pristine Ru(0001), (cyclopentadienyl)tris(dimethylamido)hafnium adsorbed on a full inhibitor layer of hexanethiol (bound by HexSH → C6H13S* + ½ H2; 5.7 per nm²), less one molecule per cell,, 1.57 nm² cell; transition-state theory on optB88-vdW//r2SCAN+rVV10 (remark: not checked against measurements; with estimated vibrations); log10 of the molecular desorption rate constant in s⁻¹ at 150 °C: 8.6; log10 of the molecular desorption rate constant in s⁻¹ at 250 °C: 10.7; log10 of the molecular desorption rate constant in s⁻¹ at 350 °C: 12.0
amorphous HfO2 (6.7 OH/nm²) after the reaction Ru(dmbd)(CO)3 → Ru(dmbd)(CO)2* + CO, H2 adsorbed, 1.19 nm² cell; transition-state theory on optB88-vdW//r2SCAN+rVV10 (remark: not checked against measurements; one patch of a glass that a learned potential made; the precursor's own reaction is doubtful); log10 of the molecular desorption rate constant in s⁻¹ at 150 °C: 12.8; log10 of the molecular desorption rate constant in s⁻¹ at 250 °C: 12.9; log10 of the molecular desorption rate constant in s⁻¹ at 350 °C: 12.9; log10 of the molecular desorption rate constant in s⁻¹ at 450 °C: 12.8